Task: estimate the r²SCAN result for CaAg5Ga7 in No. 44.
Answer: lightness in the CIE L*a*b* color space 88, CIE 1976 a* coordinate 0.00, yellowness (b*) 2 and chroma C* 2

Q: What does r2SCAN+U give for orthorhombic perovskite YCoO3?
A: The d_NN(Co–O) is 1.91 angstrom and the d_NN(Y–O) is 2.23 angstrom.